Compound; Space group; System; Method; Remark; Result
amorphous SiO2 film surface with an areal OH density of 4.1/nm²; -; "reaction [C4H9O3P]H* + RuCp2 → [C4H9O3P]Ru(C5H5)* + CpH (RuCp2 = bis(cyclopentadienyl)ruthenium) at a full inhibitor layer of butylphosphonic acid (bound by BuPO3H2 + OH* → PC4H10O3* + H2O; 3.4 per nm²), 10 Pa gas pressure, 1.45 nm² cell"; transition-state theory on r2SCAN+rVV10; "not checked against measurements; one patch of a glass that a learned potential made; the slab has a lower form; with estimated vibrations"; "Arrhenius activation energy of the reaction from the adsorbed state (250 °C) 2.57 eV; log10 of the prefactor of the reaction from the adsorbed state in s⁻¹ (250 °C) 11.6; log10 of the rate constant of the reaction from the adsorbed state in s⁻¹ (250 °C) -13.2; log10 of the reverse rate constant in s⁻¹ (250 °C) 1.4; Arrhenius activation energy of desorption of the gaseous product (250 °C) 1.09 eV; log10 of the prefactor of desorption of the gaseous product in s⁻¹ (250 °C) 17.6"
the reaction ScI3* → ScI2* + I* on Al/Sc-terminated Al3Sc(111); -; -; optB88-vdW//rev-vdW-DF2; this method puts whole depositions too far uphill; reaction energy (each species adsorbed separately) 0.68 eV
the gas-phase silylation SiH2Cl2 + SiHCl3 → SiHCl2SiCl3 + H2; -; -; CCSD(T)//ωB97X-D3(BJ); not checked against measurements; reaction enthalpy at 298 K 19.4 kJ/mol
Ge(111), with one H on each top Ge atom; -; etch step (*Ge)SiH2F + H2O(g) → *GeH + SiH2F(OH)(g) (H2O breaking the last Si-Ge back bond), 1.25 nm² cell; rev-vdW-DF2//r2SCAN+rVV10; not checked against measurements; "adsorption energy before reaction (negative if bound) -0.28 eV; reaction energy (from the separated reactants to the separated products) -0.62 eV; reaction energy (from the separated reactants to the adsorbed products, before desorption) -0.82 eV; desorption energy of the gaseous product 0.20 eV"
incoming H atom adsorbed on Rh(111) with 7.6 H per nm² already on the surface; -; in-plane cell area 1.57 nm²; rev-vdW-DF2; "this method missed its lab check on clean surfaces; the clean surface's cell may differ in width"; change in adsorption energy from the clean surface (positive if weaker) 0.03 eV
clean Ru(0001) surface; -; "bis(ethylcyclopentadienyl)ruthenium adsorbed on a full inhibitor layer of methanesulfonic acid (bound by MeSO3H → CH3SO3* + ½ H2; 5.7 per nm²), 10 Pa gas pressure, 1.57 nm² cell"; transition-state theory on rev-vdW-DF2//r2SCAN+rVV10; "not checked against measurements; the reference layer relaxed to a lower form; with estimated vibrations"; log10 of the equilibrium fractional coverage by the intact molecule, ignoring reactions (250 °C) -8.6
atomic N adsorbed on bare GaN(10-10); -; coverage 1.01 per nm²; r2SCAN+rVV10; "at best metastable, as a reacted form is lower in r2SCAN+rVV10; a bond of the surface opens"; "net Bader charge on the adsorbate -0.89 e; vacuum level shift on adsorption 0.25 eV; magnitude of the adsorbate's Hirshfeld spin moment 0.29 μB"
chlorine-on-oxygen substitutional defect in amorphous indium-gallium-zinc oxide (In:Ga:Zn molar ratio of 5:1:6); -; Fermi level at the conduction band edge, reference states ½Cl2 and ½O2, oxygen site with original nearest neighbors Ga (1.84 Å) and In (2.06, 2.16 Å); r2SCAN meta-GGA; "a learned potential made the glass; not checked against measurements; one site in one model"; formation energy (charge +1) 1.55 eV
a-In-Zn-O (cation ratio In:Zn = 1:3); -; "O atom (bonded to 2 In and 2 Zn; 2.88 Å from the defect) at an O vacancy (charge 0; the missing O was bonded to 1 In and 3 Zn; nearest metals Zn at 1.6 Å, Zn at 1.8 Å, In at 1.9 Å, Zn at 3.1 Å and Zn at 3.2 Å)"; HSE06 on r2SCAN geometries; "such values missed their lab check; a learned potential made the glass; it may ionize in a larger cell"; quadrupole coupling C_Q of ¹⁷O -2.11 MHz
diffusion of subsurface H toward the Cu(111) surface; -; hydrogen overlayer of 15.8 atoms/nm² (8 per cell), most loosely bound atom migrating from its most stable interstitial site in the top 2.15 Å to its most stable adsorption site, others left adsorbed; rev-vdW-DF2; "not checked against measurements; metastable, as a structure with another adatom moved lies lower"; "overall barrier (without zero-point energy) 0.11 eV; zero-point correction to the barrier 0.05 eV; rate prefactor (300 °C) 7.5e+12 s⁻¹"
PtLuGe; Pnma, orthorhombic; structure optimized with r2SCAN, axes chosen so that c > a > b; HSE06 + Boltzmann transport with a constant mean free path; "the same calculation in r2SCAN missed its lab check; so anisotropic that a polycrystal's value can lie far from the mean"; "ordinary weak-field Hall coefficient at 295 K (negative if electron-like) (field along a) 3.25 ×10⁻¹⁰ m³/C; ordinary weak-field Hall coefficient at 295 K (negative if electron-like) (field along b) 1.70 ×10⁻¹⁰ m³/C; ordinary weak-field Hall coefficient at 295 K (negative if electron-like) (field along c) 2.15 ×10⁻¹⁰ m³/C; ordinary weak-field Hall coefficient at 295 K (negative if electron-like) (averaged over directions) 2.36 ×10⁻¹⁰ m³/C"
the gas-phase ion-pair formation e⁻ + AlMe2(tBu) → AlMe(tBu)⁺ + CH3⁻ + e⁻; -; -; ωB97M-V//ωB97X-D3(BJ); not checked against measurements; thermochemical threshold energy at 0 K 9.42 eV
amorphous indium gallium zinc oxide with an atomic ratio of In:Ga:Zn = 1:3:6; -; "O atom (neighbours Ga at 1.85 Å (which has 4 O), Zn at 2.02 Å (4 O), In at 2.23 Å (5 O); 2.41 Å from the defect) at an O vacancy (charge +1; the missing O was bonded to 1 In, 2 Ga and 1 Zn; nearest metals Ga at 1.7 Å, Zn at 1.9 Å, In at 2.5 Å, Ga at 2.7 Å and Ga at 3.0 Å)"; r2SCAN meta-GGA; "not checked against measurements; a learned potential made the glass; it may ionize in a larger cell; this form is never the stable one in HSE06"; "isotropic ¹⁷O hyperfine coupling -54.3 MHz; principal ¹⁷O hyperfine value (smallest in size) -50.2 MHz; principal ¹⁷O hyperfine value (middle in size) -50.7 MHz; principal ¹⁷O hyperfine value (largest in size) -62.0 MHz"
Si0.5Ge0.5(100)-(2×1), with one F on each dimer atom; -; "etch step F2(g) → F (on a further Ge and a further Ge) + F (on its neighbour Si), with the surface's Ge-Ge parted (the first reaction of F2 near the Ge-Si back bond of (*Si)2GeF2; once the site has reacted with 1 F2), at a site where one Ge atom starts bonded to F at 1.72, F at 1.77, Si at 2.39, Si at 2.40 Å, 1.22 nm² cell"; r2SCAN+rVV10; "one random arrangement of the alloy; the saddle may be that of another motion"; "F-F distance at the transition state (a bond that the reaction breaks) 1.41 Å; lower bound on the transition state's imaginary frequency 86 cm-1"
zinc-blende BN; -; B interstitial, charge 0, spin 1/2, about C2v symmetry, nucleus: B with 4 N at 1.52 to 1.57 Å, 4.51 Å from the atom with the most spin, mean of 4 alike; HSE06 hybrid DFT; in a test radical the isotropic part was over 25% off the all-electron value; "principal ¹¹B hyperfine value (smallest in size) 4.42 MHz; principal ¹¹B hyperfine value (middle in size) 4.64 MHz; principal ¹¹B hyperfine value (largest in size) 6.61 MHz; core-polarization part of the isotropic ¹¹B hyperfine coupling -0.34 MHz"
molecular O2 at an interstitial site in a-InGaZnO4 with a reduced density of 5.53 g/cm³; -; charge -1, as a superoxide ion, with O bonded to Zn at 2.17 Å, and O bonded to Zn at 2.01 Å; r2SCAN meta-GGA; "a learned potential made the glass; in a larger cell the conduction band may take its electrons"; "O-O bond length 1.330 Å; highest harmonic wavenumber of the defect's atoms, with the host held 1170 cm-1; mean Bader charge of that O -0.41 e"